compound; symmetry; case; method; result; experimental value
CaB2O4 (calcium metaborate); P6_3; -; r²SCAN; "ρ_calc 3.34 g/cc; cohesive energy per atom 6.60 eV/atom"; CaB2O4 (calciborite, Pccn): density 2.88 g/cm³ (measured specific gravity)
SiO2 (silica); Ia-3; -; r²SCAN0; total magnetic moment per atom 0.00 Bohr magnetons per atom; -
Cu5Cr2TiO8; C2/m; -; r²SCAN+U; formation energy from the elements -1.66 eV/atom; -
SrCoPd; P-3m1; -; r²SCAN; formation energy from the elements -0.06 eV/atom; -
Al3Si; Cmmm; -; r²SCAN; total magnetic moment per atom 0.00 Bohr magnetons per atom; -
Fe5GeO8; F-43m; -; r²SCAN; "maximum atomic magnetic moment μ_max 3.53 μB; saturation magnetization 0.95 T; energy advantage of parallel spin alignment over the best alternative arrangement -141 meV per magnetic atom"; -
SrNiC; C2/m; -; r²SCAN; cell volume per atom 18.2 Å3/atom; -
Mn2BeAs2; P4_2/nmc; -; HSE; theoretical minimum direct energy gap 0.79 eV; -
Bi2Cd5O8; I4/mmm; -; r²SCAN with spin-orbit coupling; Eg (r2SCAN+SOC) 0.21 eV; -
PdP2S4; P2_1/c; spin polarization neglected; r²SCAN+rVV10; cell volume per atom 20.4 Å3/atom; -
Hf2Mn3SiH3; R3m; double counting: fixed, bands: r2scan, kelvin: 600; r²SCAN+DMFT at 600 K with a fixed double counting, paramagnetic; "paramagnetic DMFT band gap 0.0 eV; maximum persistent local moment μ_loc (one Cartesian component, paramagnetic DMFT) 1.11 μB; largest equal-time local moment along one axis in DMFT 2.22 μB"; -
CaCo2P2; P4/nmm; -; r²SCAN; formation energy from the elements -0.76 eV/atom; -